Computed values

3C-silicon carbide [F-43m, #216], V_Si, 3C polytype, charge +1, spin 1/2, about C2v symmetry, nucleus: C with 3 Si at 1.86 to 1.87 Å, 3.44 Å from the atom with the most spin, mean of 2 alike by DD-PBE0 on HSE06 geometries (remark: a lower, rearranged state exists; the state is in doubt; may be spin-contaminated) → carbon-13 contact hyperfine coupling -32.3 MHz, axial component b of the carbon-13 hyperfine tensor (A∥ = a + 2b) -26.7 MHz, net unpaired spin inside the atomic Voronoi polyhedron -0.307 electrons
C [Fd-3m], Cu on C's site, charge +1, spin 1, about C3v symmetry, nucleus: C with 4 C at 1.49 to 1.56 Å, 2.57 Å from the atom with the most spin, mean of 6 alike by HSE06 hybrid DFT → carbon-13 contact hyperfine coupling -5.35 MHz, axial component b of the carbon-13 hyperfine tensor (A∥ = a + 2b) 1.29 MHz, net unpaired spin inside the atomic Voronoi polyhedron 0.011 electrons, atomic s spin population ρ_s (PAW sphere) -0.002 electrons